Relaxed structures from a DFT study of interstitial Pt in Al2O3 (R-3c)

They can include metastable forms and reference structures, such as a clean host or a free molecule. Learned potentials proposed many of the starting structures, and made any amorphous part.

A periodic cell (Al76O114Pt, charge +2), relaxed in HSE06:
191
Lattice="4.7596 10.9917 -4.3321 7.1393 -9.6178 -4.3321 -11.8989 -1.374 -4.3321" pbc="T T T"
Al 0.028 0.007 -11.078
Al 0.017 -2.763 -10.571
Al -2.369 1.399 -10.604
Al 2.39 1.374 -10.587
O -3.12 -2.867 -9.766
O -0.713 -1.256 -9.773
O -3.315 0.013 -9.795
O 6.244 -0.008 -9.767
O -0.713 1.276 -9.768
O 4.047 1.261 -9.758
O -3.1 2.875 -9.772
O -0.919 4.131 -9.761
O -3.104 5.388 -9.758
O -3.118 -5.38 -9.727
O -0.932 -4.116 -9.72
O 1.65 -2.849 -9.728
O 4.038 -1.255 -9.744
O 1.466 0.001 -9.744
O 1.656 2.85 -9.744
Al -2.381 -1.366 -9.086
Al -4.771 -5.5 -8.906
Al -0.009 -5.492 -8.896
Al 2.388 -1.373 -8.9
Al 7.116 -1.395 -8.878
Al 4.773 2.743 -8.909
Al -4.757 2.759 -8.935
Al -0.004 2.76 -8.919
Al -2.41 6.863 -8.909
Al -4.799 0.034 -8.463
Al -4.749 -8.24 -8.422
Al -2.385 -4.12 -8.414
Al 2.366 -4.117 -8.418
Al 0.023 0.021 -8.449
Al 4.751 -0.001 -8.427
Al -2.385 4.149 -8.445
Al 2.381 4.06 -8.413
Al -4.752 8.251 -8.415
Al 9.52 -0.008 -8.242
O -3.884 -1.387 -7.662
O -1.672 -0.022 -7.698
O -4.057 1.547 -7.671
O -3.829 -9.619 -7.589
O -6.402 -8.36 -7.6
O -1.652 -8.352 -7.573
O -4.027 -6.751 -7.579
O 0.725 -6.753 -7.579
O -6.21 -5.488 -7.586
O -1.461 -5.476 -7.551
O 3.297 -5.491 -7.585
O -4.026 -4.213 -7.559
O 0.717 -4.23 -7.56
O 5.483 -4.224 -7.584
O -6.433 -2.634 -7.587
O -1.66 -2.586 -7.599
O 3.091 -2.636 -7.569
O 7.851 -2.65 -7.559
O 0.895 -1.366 -7.56
O 5.673 -1.375 -7.583
O -6.416 -0.104 -7.575
O 3.101 -0.119 -7.583
O 7.852 -0.118 -7.554
O 0.723 1.489 -7.577
O 5.488 1.475 -7.599
O 10.259 1.493 -7.561
O 3.309 2.716 -7.581
O 8.071 2.741 -7.607
O -6.229 2.759 -7.577
O -1.452 2.79 -7.61
O -4.035 4.039 -7.594
O 0.73 4.003 -7.577
O 5.499 3.988 -7.588
O -6.401 5.606 -7.554
O -1.648 5.622 -7.589
O -3.837 6.878 -7.584
O 0.951 6.851 -7.556
O -6.394 8.126 -7.573
O -1.669 8.131 -7.58
O -4.024 9.736 -7.579
O 10.454 -1.387 -7.532
O 3.117 5.518 -7.549
Al -7.125 -6.87 -6.756
Al 2.378 -6.867 -6.75
Al -4.814 -2.75 -6.772
Al 7.122 1.389 -6.757
Al -2.419 1.486 -6.827
Al -2.378 -6.869 -6.73
Al -0.004 -2.76 -6.734
Al 9.507 -2.773 -6.724
Al 4.748 -2.749 -6.74
Al -7.151 1.391 -6.738
Al 2.378 1.364 -6.739
Al 4.785 5.447 -6.708
Al -4.749 5.513 -6.732
Al -0.007 5.482 -6.728
Al -2.378 9.627 -6.739
Al -2.435 -1.21 -6.628
Al 2.383 -9.606 -6.261
Al -4.753 -5.502 -6.261
Al 4.757 -5.497 -6.265
Al -7.153 -1.363 -6.262
Al 2.377 -1.383 -6.256
Al 4.749 2.731 -6.263
Al -4.785 2.797 -6.288
Al 0.007 2.761 -6.267
Al -2.378 6.88 -6.256
Al 7.151 6.853 -6.257
Al 0.001 -5.499 -6.245
Al 7.111 -1.381 -6.249
Al -9.534 2.748 -6.239
Al 2.418 6.758 -6.168
O -3.294 0.319 -5.687
O 4.039 -9.78 -5.396
O 6.405 -8.153 -5.436
O 1.662 -8.136 -5.435
O -0.918 -6.874 -5.41
O 3.84 -6.89 -5.444
O -3.11 -5.633 -5.401
O 1.654 -5.613 -5.417
O 6.406 -5.615 -5.416
O -5.495 -4.01 -5.418
O -0.735 -3.979 -5.366
O 4.032 -4.014 -5.422
O -3.281 -2.826 -5.368
O -8.057 -2.745 -5.418
O 1.434 -2.746 -5.388
O 6.208 -2.747 -5.406
O -10.226 -1.488 -5.408
O -5.462 -1.494 -5.427
O 4.023 -1.492 -5.416
O -0.724 -1.386 -5.447
O -7.863 0.117 -5.408
O 1.668 0.112 -5.415
O 6.393 0.118 -5.422
O -10.449 1.366 -5.409
O -5.728 1.435 -5.435
O -0.951 1.393 -5.439
O 3.837 1.365 -5.412
O -7.894 2.647 -5.397
O 1.647 2.621 -5.406
O 6.401 2.637 -5.441
O -3.118 2.726 -5.446
O -0.731 4.24 -5.418
O 4.034 4.205 -5.401
O -5.499 4.256 -5.408
O -3.309 5.528 -5.414
O 1.452 5.454 -5.385
O 6.229 5.484 -5.418
O -0.724 6.755 -5.418
O 6.415 8.348 -5.42
O 4.057 6.696 -5.324
O 1.671 8.266 -5.297
O 3.883 9.631 -5.333
Al -4.838 0.079 -4.665
Al 4.764 -8.246 -4.581
Al 2.403 -4.144 -4.576
Al -9.511 0.005 -4.564
Al 4.751 -0.008 -4.58
Al 0.07 0.096 -4.578
Al -2.382 4.183 -4.582
Al -2.347 -4.251 -4.494
Al 2.385 4.094 -4.55
Al 4.798 8.21 -4.532
Pt -2.38 -1.375 -4.332
Al -2.413 1.502 -4.17
Al 2.388 -6.874 -4.099
Al -4.83 -2.845 -4.085
Al 4.751 -2.753 -4.099
Al -7.163 1.396 -4.087
Al 2.41 1.381 -4.086
Al 0.003 5.484 -4.076
Al 4.756 5.484 -4.06
Al 0.078 -2.827 -3.998
O 3.134 -5.395 -3.266
O 3.103 -2.865 -3.255
O -6.194 -0.002 -3.275
O -1.479 0.077 -3.295
O -4.025 1.231 -3.297
O -1.65 2.884 -3.262
O 0.967 -4.183 -3.228
O -4.036 -1.363 -3.216
O 0.702 -1.255 -3.236
O 3.297 -0.003 -3.245
O 0.735 1.262 -3.245
O 3.104 2.855 -3.237
O 0.918 4.112 -3.234
O 3.099 5.369 -3.224
O -1.466 -3.067 -2.975
Al 2.393 -1.385 -2.401
Al -0.007 2.754 -2.402
Al -2.326 -1.537 -2.035
Al 0.054 0.002 -1.89

A periodic cell (Al76O114Pt, charge +1, net moment 1 μB), relaxed in HSE06:
191
Lattice="4.7596 10.9917 -4.3321 7.1393 -9.6178 -4.3321 -11.8989 -1.374 -4.3321" pbc="T T T"
Pt -0.095 0.344 -12.778
Al 0.124 -0.259 -10.685
Al 0.025 -2.885 -10.555
Al -2.38 1.369 -10.589
Al 2.435 1.418 -10.559
O -3.121 -5.373 -9.755
O -3.113 -2.857 -9.757
O 4.035 -1.266 -9.751
O 6.208 0.003 -9.754
O -3.094 2.856 -9.761
O -0.911 4.107 -9.773
O -3.105 5.381 -9.754
O -0.94 -4.164 -9.734
O 1.667 -2.898 -9.695
O -3.309 0.002 -9.735
O 1.534 0.006 -9.664
O -0.699 1.185 -9.727
O 4.05 1.271 -9.734
O 1.677 2.88 -9.718
O -0.714 -1.385 -9.646
Al 0.001 -5.513 -8.893
Al -4.766 -5.43 -8.914
Al -2.411 -1.39 -8.883
Al 2.424 -1.407 -8.863
Al 7.102 -1.38 -8.911
Al -4.753 2.749 -8.913
Al 0.011 2.744 -8.914
Al 4.764 2.765 -8.897
Al -2.37 6.858 -8.909
Al -4.749 -8.07 -8.417
Al -2.382 -4.124 -8.416
Al 2.374 -4.13 -8.414
Al 9.436 -0.057 -8.433
Al -4.77 0.006 -8.428
Al 4.763 0.014 -8.418
Al -2.37 4.119 -8.435
Al 2.385 4.135 -8.411
Al -4.713 8.219 -8.392
Al -0.004 0.011 -8.239
O -6.408 -8.355 -7.618
O -1.56 -8.301 -7.566
O -4.006 -6.669 -7.578
O 0.742 -6.738 -7.582
O -6.219 -5.483 -7.586
O -1.453 -5.484 -7.571
O 3.293 -5.48 -7.585
O -4.039 -4.199 -7.588
O 0.722 -4.231 -7.573
O 5.484 -4.211 -7.587
O -6.423 -2.629 -7.576
O -1.671 -2.643 -7.565
O 3.111 -2.638 -7.566
O 7.857 -2.627 -7.59
O -3.847 -1.368 -7.581
O 5.667 -1.369 -7.586
O 10.447 -1.38 -7.579
O -6.418 -0.11 -7.582
O -1.669 -0.115 -7.559
O 3.125 -0.115 -7.565
O 7.821 -0.117 -7.586
O -4.036 1.487 -7.593
O 0.744 1.501 -7.558
O 5.485 1.499 -7.579
O -6.216 2.729 -7.585
O -1.449 2.74 -7.607
O 3.307 2.756 -7.575
O 8.014 2.795 -7.598
O -4.022 4 -7.593
O 0.729 4.015 -7.586
O 5.472 4.026 -7.577
O -6.413 5.521 -7.562
O -1.637 5.602 -7.599
O 3.106 5.62 -7.572
O -3.809 6.843 -7.581
O 0.921 6.88 -7.582
O -1.657 8.133 -7.587
O -4.046 9.752 -7.566
O -3.669 -9.296 -7.525
O 0.932 -1.378 -7.544
O 9.994 1.442 -7.533
O -6.277 7.909 -7.433
Al -7.144 -6.862 -6.75
Al 2.379 -6.852 -6.742
Al -2.356 -6.844 -6.723
Al -0.011 -2.761 -6.732
Al 9.497 -2.752 -6.742
Al -4.772 -2.735 -6.74
Al 4.761 -2.736 -6.736
Al -7.146 1.375 -6.741
Al -2.4 1.391 -6.747
Al 2.406 1.382 -6.733
Al 7.131 1.396 -6.744
Al -4.739 5.471 -6.735
Al 0.003 5.502 -6.75
Al 4.756 5.508 -6.732
Al -2.376 9.615 -6.737
Al 2.353 -9.607 -6.271
Al -4.754 -5.478 -6.258
Al 4.747 -5.463 -6.283
Al -7.142 -1.37 -6.259
Al 7.128 -1.355 -6.264
Al -4.769 2.744 -6.268
Al -9.528 2.76 -6.27
Al 0.005 2.774 -6.265
Al 4.76 2.758 -6.254
Al -2.377 6.865 -6.266
Al 2.379 6.869 -6.257
Al 7.137 6.872 -6.254
Al 0 -5.483 -6.248
Al -2.401 -1.378 -6.248
Al 2.39 -1.381 -6.238
O -0.931 1.387 -5.453
O 4.004 -9.741 -5.447
O 1.642 -8.116 -5.424
O -0.917 -6.85 -5.4
O 3.796 -6.816 -5.435
O -3.107 -5.592 -5.409
O 1.635 -5.586 -5.405
O 6.403 -5.567 -5.419
O -5.491 -4.006 -5.419
O -0.734 -4.002 -5.403
O 4.028 -3.992 -5.414
O -8.068 -2.743 -5.405
O -3.312 -2.741 -5.407
O 1.454 -2.745 -5.403
O 6.207 -2.719 -5.419
O -5.496 -1.484 -5.421
O -0.73 -1.492 -5.442
O 4.028 -1.477 -5.402
O -10.22 -1.417 -5.416
O -7.847 0.126 -5.417
O -3.123 0.121 -5.429
O 1.658 0.116 -5.436
O 6.403 0.122 -5.415
O -10.482 1.39 -5.44
O -5.677 1.377 -5.414
O 3.837 1.381 -5.409
O -7.873 2.637 -5.421
O -3.117 2.641 -5.44
O 1.654 2.645 -5.421
O 6.409 2.643 -5.418
O -5.487 4.221 -5.412
O -0.73 4.25 -5.437
O 4.026 4.235 -5.409
O -3.296 5.493 -5.426
O 1.453 5.504 -5.421
O 6.218 5.495 -5.418
O -0.735 6.761 -5.426
O 4.028 6.754 -5.407
O 1.634 8.355 -5.418
O 6.408 8.375 -5.403
O 3.843 9.611 -5.414
Al -0.007 0.007 -4.688
Al 4.655 -8.197 -4.642
Al -2.387 -4.114 -4.568
Al 2.379 -4.11 -4.569
Al -4.76 -0.004 -4.582
Al 4.761 0.007 -4.569
Al -9.448 0.102 -4.562
Al -2.384 4.132 -4.598
Al 2.368 4.129 -4.58
Al 4.776 8.191 -4.534
Al 2.342 -6.832 -4.09
Al -0.004 -2.753 -4.093
Al -4.77 -2.749 -4.098
Al 4.749 -2.737 -4.089
Al -7.09 1.396 -4.091
Al -2.398 1.392 -4.114
Al 2.386 1.383 -4.102
Al -0.011 5.508 -4.105
Al 4.751 5.455 -4.09
O -1.485 -0.056 -3.359
O 3.103 -5.367 -3.25
O -4.053 -1.262 -3.265
O 0.739 -1.255 -3.274
O -6.214 0 -3.252
O -4.032 1.272 -3.253
O 0.714 1.275 -3.323
O -1.672 2.918 -3.332
O 0.911 4.136 -3.269
O 3.094 5.382 -3.252
O 0.919 -4.108 -3.235
O 3.105 -2.853 -3.24
O -1.652 -2.85 -3.24
O 3.289 0.007 -3.241
O 3.096 2.862 -3.245
Al -0.033 2.779 -2.471
Al -2.427 -1.376 -2.437
Al 2.388 -1.379 -2.405
Al -0.05 0.016 -2.181
O -0.968 1.542 -1.448

A periodic cell (Al76O114Pt), relaxed in HSE06:
191
Lattice="4.7596 10.9917 -4.3321 7.1393 -9.6178 -4.3321 -11.8989 -1.374 -4.3321" pbc="T T T"
O 0.825 1.594 -11.571
Al -0.033 0.01 -10.982
Al 0.006 -2.752 -10.583
Al -2.402 1.395 -10.548
Al 2.368 1.392 -10.541
O -3.108 -2.842 -9.757
O -3.096 -5.347 -9.749
O -0.919 -4.112 -9.749
O 1.655 -2.867 -9.734
O -0.734 -1.267 -9.732
O 4.027 -1.259 -9.742
O -3.321 0.008 -9.734
O 1.446 -0.002 -9.707
O 6.202 0.011 -9.74
O -0.786 1.247 -9.661
O 4.027 1.277 -9.723
O -3.13 2.866 -9.714
O 1.684 2.9 -9.681
O -0.919 4.127 -9.733
O -3.114 5.365 -9.731
Al 0.003 -5.481 -8.907
Al -4.743 -5.432 -8.904
Al -2.389 -1.368 -8.906
Al 2.38 -1.375 -8.902
Al 7.103 -1.384 -8.9
Al -4.774 2.748 -8.892
Al -0.001 2.753 -8.9
Al 4.751 2.758 -8.892
Al -2.328 6.824 -8.901
Al -2.37 -4.111 -8.429
Al 2.386 -4.122 -8.42
Al -4.762 0.004 -8.423
Al -0.006 0.003 -8.391
Al 4.753 0.011 -8.416
Al 9.491 -0.012 -8.433
Al -2.389 4.11 -8.408
Al 2.377 4.129 -8.406
Al -4.68 8.22 -8.37
Al -4.824 -8.114 -8.348
O -1.622 -8.33 -7.588
O -4.016 -6.695 -7.556
O 0.744 -6.736 -7.574
O -6.215 -5.474 -7.557
O -1.45 -5.487 -7.583
O 3.303 -5.487 -7.574
O -4.019 -4.209 -7.588
O 0.728 -4.23 -7.59
O 5.487 -4.229 -7.579
O -6.382 -2.632 -7.606
O -1.653 -2.633 -7.59
O 3.114 -2.635 -7.582
O 7.859 -2.636 -7.577
O -3.836 -1.37 -7.585
O 0.923 -1.377 -7.577
O 5.673 -1.37 -7.584
O 10.437 -1.37 -7.59
O -6.399 -0.111 -7.585
O -1.658 -0.117 -7.564
O 3.111 -0.113 -7.583
O 7.85 -0.112 -7.584
O -4.038 1.492 -7.579
O 0.728 1.49 -7.566
O 5.482 1.492 -7.572
O -6.219 2.748 -7.577
O -1.462 2.758 -7.57
O 3.305 2.757 -7.566
O 8.017 2.769 -7.567
O -4.038 4.011 -7.566
O 0.724 4.018 -7.564
O 5.471 4.017 -7.57
O -6.416 5.589 -7.577
O -1.648 5.599 -7.577
O 3.103 5.604 -7.571
O -3.817 6.849 -7.562
O 0.914 6.866 -7.579
O -1.65 8.13 -7.564
O -6.463 -8.322 -7.506
O 10.176 1.479 -7.533
O -6.378 8.078 -7.524
O -4.031 9.768 -7.521
Al -0.001 -2.752 -6.765
Al -2.394 1.382 -6.751
Al -2.365 -6.854 -6.721
Al -7.158 -6.841 -6.708
Al 2.384 -6.85 -6.722
Al -4.748 -2.745 -6.743
Al 4.765 -2.748 -6.737
Al 9.513 -2.731 -6.741
Al -7.126 1.375 -6.744
Al 2.391 1.378 -6.746
Al 7.125 1.376 -6.732
Al -4.765 5.49 -6.726
Al -0.006 5.499 -6.728
Al 4.748 5.494 -6.727
Al -2.378 9.628 -6.72
Al 0 -5.49 -6.26
Al -7.108 -1.401 -6.266
Al -2.394 -1.37 -6.266
Al 2.397 -1.396 -6.272
Al 7.139 -1.36 -6.262
Al -9.51 2.788 -6.263
Al -4.755 2.759 -6.251
Al 0 2.771 -6.264
Al 2.372 6.847 -6.253
Al 2.355 -9.598 -6.25
Al -4.748 -5.493 -6.25
Al 4.774 -5.49 -6.238
Al 4.754 2.749 -6.247
Al -2.384 6.87 -6.249
Al 7.128 6.854 -6.25
O -7.9 -2.858 -5.46
O -0.724 -1.491 -5.453
O 1.675 0.102 -5.458
O -0.945 1.388 -5.452
O 3.72 9.435 -5.521
O 4.007 -9.737 -5.41
O 1.634 -8.12 -5.407
O 6.14 -7.824 -5.388
O -0.914 -6.856 -5.412
O 3.775 -6.827 -5.394
O -3.1 -5.594 -5.409
O 1.63 -5.589 -5.406
O 6.42 -5.497 -5.395
O -5.447 -4.021 -5.403
O -0.738 -4.01 -5.428
O 4.036 -4.003 -5.413
O 1.46 -2.771 -5.443
O -3.298 -2.738 -5.417
O 6.217 -2.719 -5.416
O -9.747 -1.601 -5.388
O -5.473 -1.487 -5.421
O 4.032 -1.488 -5.419
O -7.771 0.138 -5.426
O -3.127 0.122 -5.43
O 6.408 0.12 -5.424
O -5.655 1.395 -5.403
O 3.835 1.372 -5.415
O -10.414 1.465 -5.41
O -3.111 2.645 -5.41
O 1.647 2.626 -5.415
O 6.4 2.641 -5.407
O -7.85 2.65 -5.419
O -5.487 4.237 -5.41
O -0.733 4.236 -5.409
O 4.022 4.224 -5.401
O -3.302 5.495 -5.407
O 1.451 5.487 -5.408
O 6.206 5.489 -5.408
O -0.743 6.748 -5.408
O 4.022 6.733 -5.409
O 1.578 8.319 -5.429
O 6.42 8.342 -5.412
Al 0.016 0.027 -4.774
Al -2.393 -4.119 -4.574
Al 2.389 -4.12 -4.574
Al -4.763 -0.002 -4.577
Al 4.766 0 -4.58
Al -9.353 0.097 -4.603
Al -2.379 4.129 -4.56
Al 2.369 4.108 -4.568
Al 4.762 8.218 -4.572
Al 4.643 -8.211 -4.523
Al 2.34 -6.839 -4.08
Al -4.776 -2.758 -4.099
Al -0.005 -2.806 -4.14
Al 4.773 -2.746 -4.094
Al -7.084 1.415 -4.084
Al -2.41 1.391 -4.108
Al 2.379 1.36 -4.093
Al -0.002 5.49 -4.082
Al 4.75 5.485 -4.087
O -1.57 -0.083 -3.352
O -1.672 -2.882 -3.285
O 3.123 -2.886 -3.263
O 0.8 -1.353 -3.348
O -4.081 -1.269 -3.256
O 3.329 -0.016 -3.274
O 0.669 1.21 -3.34
O -1.655 2.866 -3.258
O 0.918 4.112 -3.254
O 3.092 -5.376 -3.232
O 0.913 -4.133 -3.248
O -6.218 0.014 -3.241
O -4.035 1.267 -3.235
O 3.106 2.845 -3.243
O 3.1 5.386 -3.245
Al -2.5 -1.458 -2.414
Al 2.472 -1.426 -2.402
Al 0.003 2.728 -2.391
Al -0.175 -0.322 -2.34
Pt 0.418 0.493 -0.451

A periodic cell (Al76O114Pt, charge -1, net moment 1 μB), relaxed in HSE06:
191
Lattice="4.7596 10.9917 -4.3321 7.1393 -9.6178 -4.3321 -11.8989 -1.374 -4.3321" pbc="T T T"
Al 0.01 -0.019 -11.085
Al -0.005 -2.757 -10.591
Al -2.374 1.293 -10.586
Al 2.37 1.373 -10.612
O -3.092 -5.405 -9.762
O -0.927 -4.131 -9.751
O 1.638 -2.866 -9.758
O 4.025 -1.258 -9.758
O 1.451 -0.007 -9.768
O 4.024 1.267 -9.766
O -3.105 2.784 -9.752
O 1.637 2.853 -9.761
O -0.943 4.137 -9.77
O -3.118 -2.875 -9.736
O -0.731 -1.271 -9.746
O -3.308 -0.034 -9.735
O 6.219 0.009 -9.741
O -0.725 1.249 -9.748
O -3.232 5.256 -9.663
Al -4.746 -5.61 -8.97
Al -0.002 -5.503 -8.914
Al -2.375 -1.393 -8.891
Al 2.382 -1.382 -8.933
Al 7.128 -1.381 -8.915
Al -4.763 2.726 -8.907
Al 4.745 2.745 -8.922
Al -0.013 2.758 -8.923
Al -4.754 -8.28 -8.446
Al -2.39 -4.141 -8.419
Al 2.377 -4.124 -8.444
Al -4.777 -0.02 -8.419
Al 0.008 0.007 -8.444
Al 4.745 -0.011 -8.435
Al 9.517 -0.025 -8.413
Al -2.411 4.143 -8.406
Al 2.365 4.129 -8.448
Al -4.733 8.226 -8.43
Pt -6.001 -2.898 -8.035
O -6.213 -6.05 -7.931
O -3.833 -9.642 -7.596
O -6.397 -8.495 -7.57
O -1.646 -8.366 -7.592
O -3.984 -6.815 -7.632
O 0.724 -6.766 -7.59
O -1.452 -5.506 -7.59
O 3.29 -5.506 -7.594
O 0.726 -4.246 -7.591
O 5.456 -4.238 -7.593
O -1.636 -2.639 -7.594
O 3.089 -2.644 -7.617
O 7.893 -2.637 -7.617
O 0.909 -1.377 -7.602
O 5.686 -1.378 -7.607
O 10.446 -1.39 -7.574
O -1.622 -0.087 -7.577
O 3.071 -0.08 -7.643
O 7.868 -0.118 -7.586
O -6.419 -0.044 -7.599
O 10.247 1.425 -7.566
O -4.038 1.476 -7.587
O 0.716 1.504 -7.603
O 5.468 1.489 -7.6
O -6.225 2.75 -7.583
O 8.053 2.722 -7.59
O -1.468 2.764 -7.595
O 3.289 2.764 -7.609
O -4.048 3.981 -7.566
O 0.717 4.021 -7.595
O 5.484 4.004 -7.594
O -6.412 5.596 -7.585
O -1.638 5.621 -7.614
O 3.105 5.595 -7.581
O -3.848 6.868 -7.585
O -6.405 8.119 -7.587
O -4.033 9.732 -7.589
O -3.997 -4.301 -7.514
O -3.769 -1.336 -7.523
O 0.998 6.9 -7.457
O -1.666 8.165 -7.542
Al -2.401 -6.875 -6.753
Al 2.372 -6.87 -6.75
Al 0 -2.767 -6.752
Al 2.359 1.394 -6.778
Al 7.124 1.372 -6.756
Al -4.758 5.5 -6.756
Al -7.133 -7.034 -6.719
Al 9.524 -2.767 -6.741
Al 4.731 -2.72 -6.694
Al -7.147 1.386 -6.739
Al -2.388 1.399 -6.749
Al 0.001 5.506 -6.735
Al 4.733 5.475 -6.743
Al -2.394 9.637 -6.736
O -6.626 -4.373 -6.57
Al -4.5 -2.685 -6.389
Al -0.027 -5.51 -6.278
Al 4.764 -5.516 -6.284
Al -7.052 -1.363 -6.314
Al 2.336 -1.363 -6.312
Al 7.151 -1.387 -6.306
Al -2.283 -1.294 -6.251
Al -9.519 2.726 -6.272
Al -4.767 2.752 -6.261
Al -0.012 2.763 -6.274
Al 4.76 2.769 -6.287
Al -2.399 6.878 -6.331
Al 2.389 -9.613 -6.233
Al -4.831 -5.41 -6.234
Al 7.089 6.838 -6.235
Al 2.392 6.871 -6.215
O 6.464 -5.696 -5.55
O 6.298 -2.848 -5.556
O 3.961 -1.415 -5.583
O 1.634 0.136 -5.451
O 6.391 0.152 -5.486
O 3.786 1.44 -5.467
O 4.041 -9.73 -5.4
O 6.412 -8.169 -5.425
O 1.652 -8.133 -5.414
O -0.929 -6.88 -5.432
O 3.842 -6.877 -5.413
O -3.103 -5.616 -5.408
O 1.621 -5.637 -5.434
O -0.726 -4.017 -5.42
O 3.944 -4.04 -5.43
O 1.422 -2.75 -5.447
O -8.08 -2.687 -5.42
O -10.253 -1.49 -5.428
O -0.681 -1.462 -5.42
O -7.842 0.106 -5.43
O -3.087 0.144 -5.4
O -10.419 1.334 -5.448
O -5.673 1.389 -5.403
O -0.92 1.387 -5.428
O -7.87 2.63 -5.424
O -3.112 2.646 -5.43
O 6.404 2.639 -5.435
O 1.628 2.654 -5.431
O -5.497 4.233 -5.419
O -0.738 4.241 -5.428
O 4.016 4.231 -5.428
O -3.309 5.494 -5.443
O 1.456 5.489 -5.403
O 6.187 5.463 -5.421
O 4.034 6.75 -5.399
O -0.74 6.758 -5.429
O 6.4 8.35 -5.415
O 1.663 8.366 -5.39
O 3.846 9.612 -5.408
O -3.087 -2.645 -5.327
O -5.426 -1.444 -5.314
O -5.117 -3.937 -5.094
Al -7.043 -4.127 -4.813
Al 4.583 0.051 -4.699
Al 4.771 -8.268 -4.57
Al 2.239 -4.148 -4.614
Al -9.498 -0.019 -4.594
Al 0.011 0.017 -4.578
Al -2.39 4.133 -4.589
Al 2.37 4.129 -4.579
Al 4.77 8.242 -4.564
Al -2.359 -4.131 -4.536
Al -4.74 0.042 -4.543
Al 2.382 -6.892 -4.101
Al -0.012 -2.731 -4.089
Al -7.139 1.365 -4.097
Al -2.371 1.379 -4.103
Al 2.34 1.41 -4.113
Al -0.017 5.497 -4.092
Al 4.758 5.488 -4.093
Al -4.745 -2.718 -3.853
Al 4.541 -3.364 -3.82
O 3.1 -5.398 -3.253
O 0.862 -4.163 -3.269
O 2.921 -2.913 -3.271
O 0.729 -1.253 -3.254
O -1.451 0 -3.254
O 3.254 0.034 -3.299
O 0.715 1.263 -3.274
O -1.659 2.85 -3.283
O 3.102 2.866 -3.266
O 0.927 4.117 -3.274
O 3.113 5.376 -3.253
O -1.611 -2.857 -3.206
O -3.997 -1.23 -3.181
O -6.205 0.018 -3.229
O -4.02 1.272 -3.243
Al -2.343 -1.368 -2.38
Al 2.388 -1.351 -2.416
Al 0.001 2.731 -2.445
Al 0.007 -0.012 -1.928
